Simulation summary

Sc8ZrN6 (R-3), (2-1-16) surface by r2SCAN → γ_surf 1.39 J/m²
orthorhombic scandium(III) selenide(103) surface (#70) by r2SCAN → γ_surf 0.48 J/m²
monoclinic ZnSnSbP(11-1) surface (#9) by r2SCAN (remark: may be polar) → γ_surf 0.67 J/m²
triclinic Ca5Ge3O11(011) surface (#2) by r2SCAN → γ_surf 0.85 J/m²